Simulation summary

Q: What does r2SCAN give for vacancy-assisted sodium migration in Os in #194 (on Os's site, paired with a vacancy of Os)?
A: The Bader charge of Na in the lowest-energy configuration is 0.74 e, the magnetic moment of the sodium atom in the minimum-energy configuration is 0 μ_B, the ground-state relaxation volume is -1.5 Å³ and the shortest Na–Os interatomic distance in the most stable configuration is 2.66 Å.